Simulation summary

PdIn (R3̄m), Sn_In, sublattice concentration 1/16
functional: PBEsol
DOS within ~0.4 eV of EF: 0.391 states/eV per atom

manganese aluminum germanide, slab model of the (100) surface, approximately 10 Å thick, with Fe on the outermost Mn sites
functional: PBE
DOS within ~0.2 eV of EF: 0.525 states/eV per atom
DOS spin polarization near EF: -18.74 %
maximum site-projected spin moment: 2.272 Bohr magnetons

GaAl₂P₂As (Imm2), (010) face, thickness t = 17.8 Å
functional: PBE
CBM depth below vacuum: 4.29 eV

wurtzite ZnSe (P63mc), (10-10) surface, 13.8 Å film
functional: PBEsol
avg. NN distance rNN: 2.402 Å
slab thickness between the outermost nuclei: 11.89 Å
minimum nearest-neighbour distance: 2.323 Å

HfMoN₂ (P6̄m2)
functional: LDA
DOS within ~0.4 eV of EF: 0.299 states/eV per atom

ordered SnS₀.₅Se₀.₅ (Pmc2₁), free-standing 2D crystal, 1 ML
functional: rev-vdW-DF2
avg. NN distance rNN: 2.655 Å
distance between the outermost atomic planes: 2.874 Å
cell parameter a: 4.158 Å
lattice constant b: 4.329 Å

InGa₂As₃ (Cmc2₁)
functional: GLLB-SC
computed band gap Eg: 0.60 eV

Ti2Sn3S5Se5 (P3m1), Sb substituting for Sn (site 3 of 3), 11.1% Sb
functional: PBE+D3(BJ)
cell parameter a: 3.642 Å
c: 29.22 Å
⟨dNN⟩ (dopant site, 6-fold coordination): 2.710 Å
ΔV/V (per-atom volumes): -0.042 %

γ-Ge3N4 (Fd-3m), S substituting for N, 1 in 16
functional: PBEsol
substitution energy: 2.38 eV

cubic BaTiO3 (Pm-3m)
functional: PBE
cell parameter a: 4.021 Å
D_calc: 5.954 g cm⁻³
avg. NN distance rNN: 2.177 Å
average distance from Ti to its 6 nearest neighbors: 2.011 Å
expt.: a = 4.01 Å (cubic perovskite), density = 6.02 g/cm³ (cubic)

aluminum, Zn_Al, sublattice concentration 1/27
functional: revTPSS
DOS within ~0.4 eV of EF: 0.368 states/eV per atom

chalcopyrite copper indium telluride, Zn_In, sublattice concentration 1/8
functional: PBE
substitution energy: 0.03 eV

ordered In₀.₅Ga₀.₅Se₀.₅Te₀.₅, free-standing 2D crystal
functional: HSE06
remark: doubtful
CBM depth below vacuum: 4.04 eV

ordered AlSe₀.₅S₀.₅ (P6₃mc), free-standing 2D crystal, number of layers: 3
functional: PBE+D3
conduction-band effective mass: 0.50 m₀

ordered Hf₀.₅Zr₀.₅O₂ (C2/m)
functional: PBE
average volume per atom: 11.0 Å3/atom

Ga2TeSe (P3m1), sheet, 3 layers
functional: PBEsol+D3(BJ)
remark: doubtful
E_vac − E_VBM: 4.44 eV

ordered Sc₀.₂₅In₀.₇₅N (P4̄3m), As_N, sublattice concentration 1/16
functional: PBEsol
substitution energy: 1.30 eV

alpha-molybdenum digermanide, (001) face, thickness t = 17.1 Å
functional: PBEsol
workfunction: 4.00 eV

Si3C2Ge (I-4m2)
functional: PBE
remark: doubtful: it includes the strain energy of another functional's geometry
formation enthalpy: 0.19 eV/atom

AlTaO4 (Pbcn), (010) surface, 5.6 Å film
functional: MACE-MPA-0 (machine-learned potential)
surface energy: 0.67 J m-2

ordered Hf₀.₂₅Zr₀.₇₅Se₂ (P3̄m1)
functional: PBE+D3(BJ)
average volume per atom: 24.3 Å3/atom

Ba₃ZrSnO₇ (I4mm), neutral Vac_Ba (site 1 of 3), periodic cell with 24 atoms
functional: PBE
total magnetic moment per cell: 2 Bohr magnetons
maximum site-projected spin moment: 0.251 Bohr magnetons

Ca₂VN₃ (C2/c), (001) face, thickness t = 5.7 Å
functional: PBE
CBM depth below vacuum: 2.74 eV

Te₂Se (C2), (100) face, thickness t = 18.0 Å
functional: LDA+SOC
E_vac − E_VBM: 4.73 eV